anatase-phase TiO2 in which hafnium replaces 2 of the titanium atoms in 8 formula units, single quasirandom configuration, fully relaxed at zero pressure by PBEsol (remark: the same calculation in r2SCAN+rVV10 missed its lab check; these methods wrongly put other TiO2 phases below rutile) -> energy relative to the rutile phase -64.5 meV per formula unit
α-PbO2-type TiO2 supercell of 16 formula units with 1 Ti replaced by Al and another 1 by P, stress-free, lowest-energy arrangement identified by r2SCAN+rVV10 (remark: this method missed its lab check; the rutile cell can't hold a distortion that may lower it; these methods wrongly put other TiO2 phases below rutile; the α-PbO2-type cell's phonons weren't tested) -> energy relative to the rutile phase -5.5 meV per formula unit